First-principles data

Crystal; System; Theory; Remark; Bulk energy of the parent phase with respect to monoclinic P21/c bulk [meV per cation]
unsupported 8-cation-layer (011) slab cleaved from ferroelectric o-HfO2 (Pca21); polar c axis, 1×2 supercell, 1 F⁻ adsorbed on the positive surface and as many O replaced by F on the negative surface per 74 Å² cell; one-shot HSE06 on r2SCAN+rVV10 orbitals and geometries; not checked against measurements; 71.9
a free-standing (100) film of 4 cation layers cut from polar orthorhombic (Pca21) ZrO2; polar axis c, bare; r2SCAN on r2SCAN+rVV10 geometries; not checked against measurements; 50.0
unsupported 4-cation-layer (001) slab cleaved from ferroelectric o-Hf0.5Zr0.5O2 (Pca21); pristine surfaces, after in-plane lattice relaxation, polar axis [001], Hf and Zr occupying alternate planes, areas and face polarity assigned from the unrelaxed cut; r2SCAN+rVV10; not checked against measurements; 39.3